Simulation summary

NdScO$_3$ (#62)
functional: r2SCAN meta-GGA
lattice thermal conductivity along a at 300 K by the Boltzmann equation in r2SCAN: 4.96 W/(m K)
lattice thermal conductivity along b at 300 K by the Boltzmann equation in r2SCAN: 5.09 W/(m K)
lattice thermal conductivity along c at 300 K by the Boltzmann equation in r2SCAN: 5.58 W/(m K)
free path beyond which half of the heat is carried at 300 K by the Boltzmann equation in r2SCAN: 77.0 nm
mean lattice thermal conductivity with one isotope of each element at 300 K by the Boltzmann equation in r2SCAN: 5.25 W/(m K)
share of the heat-carrying phonons' scattering that is by four-phonon collisions at 300 K by the Boltzmann equation in r2SCAN: 9.6 %

Zr$_3$Ru$_4$In (#229), spin-orbit: if heavy
functional: r2SCAN meta-GGA
logarithmic mean energy of the phonons that couple in r2SCAN, with any correction for spin-orbit coupling: 18.3 meV
product of λ and the phonons' mean square energy: 62.2 meV²